Computed values

We ran r2SCAN on orthorhombic K1 O3 Tc1 [Cmmm] and found that its bulk modulus is 106 GPa.
When a (001)-oriented orthorhombic Co1 Ni2 surface [Cmcm] is calculated with r2SCAN, the surface energy is 2.22 J/m².
We ran r2SCAN+rVV10 on tetragonal N8 Sr3 [P4/mmm] and found that its volume is 16.4 Å³ per atom.
We ran HSE06 on rhombohedral As1 Ba4 Br1 Te2 [R-3m] and found that its theoretical band gap is 0.78 eV.
When a (02-21)-oriented rhombohedral Ge3 Ir2 S3 surface [R-3] is calculated with r2SCAN, the work function is 4.74 eV.
When a (110)-oriented monoclinic Au3 Na1 O6 Pt2 surface [C2/m] is calculated with r2SCAN, the surface energy is 1.08 J/m².
When tetragonal Cd13 Te16 Tl2 [P-4m2] is calculated with r2SCAN+rVV10, the density is 5.99 g/cm³, the energy above competing phases is 23 meV/atom and the cohesive energy is 2.45 eV/atom.
When NiPtGeSi [Pmn21] (slab: large) is calculated with r2SCAN (remark: −1.16 eV and −1.17 eV on other faces), the adsorption energy of NH3 by r2SCAN is -0.81 eV.